AgCu9 (P4/m) / PBEsol / V/N: 11.9 Å³/atom
Zr3In2Al (110) surface (P4/mmm), 6.5 Å film / SevenNet-0 (machine-learned potential) / surface energy γ: 1.43 J/m²